Calculated properties

## orthorhombic IrSi [Pnma], 0.2 at.% excess Si
r2SCAN + dilute-defect thermodynamics results
remark: this method missed its lab check on diffusion in compounds; the perfect crystal would probably distort at 0 K; a lower path may exist; the crystal distorts easily, so it may depend on the cell; may not be converged with the cell's size
effective activation energy at 300 °C of diffusion by the Ir vacancy, formation plus migration (along b): 3.07 eV
effective activation energy at 300 °C of diffusion by the Si antisite-vacancy pair, formation plus migration (along b): 2.53 eV
effective activation energy at 300 °C of diffusion by the divacancy, formation plus migration (along b): 4.71 eV